- AlScN2 in P4/mmm: rVV10 lowest zone-center optical phonon frequency (negative if imaginary) 104.8 cm-1
- Cd2SeTe in P-4m2, -1.6% biaxial strain in the (001) plane: PET-OMAD-S+D3(BJ) (machine-learned potential) lowest zone-center optical phonon frequency (negative if imaginary) 26.79 cm-1
- Zn2SO4 in P2/c: PBE+D3(BJ) lowest zone-center optical phonon frequency (negative if imaginary) 58.49 cm-1
- Hg2SSe in P3m1, +2.4% biaxial strain in the (0001) plane, other dimensions held: Stillinger-Weber (force field) lowest zone-center optical phonon frequency (negative if imaginary) 49.78 cm-1